Calculated properties

RPBE//r²SCAN+rVV10 run on dimer-reconstructed Si(100)-(2×1) surface with each dimer atom capped by one H, etch step (*Si)Si(OH)3 + H2O2(g) → *Si(OH) + Si(OH)4(g) (H2O2 breaking the last Si-Si back bond; once the site has reacted with 2 H2O), 1.18 nm² surface cell (remark: r2SCAN+rVV10 missed its lab check on barriers; a lower path may exist) finished: E_a from the adsorbed state = 1.03 eV, transition-state energy vs. reactants at infinite separation = 0.91 eV, barrier for the reverse step, starting from the adsorbed products = 6.12 eV